Calculated properties

r²SCAN+rVV10 gives NaCa2Lu2AsSe2S2 (C2/m) a formation energy of -2.1 eV per atom.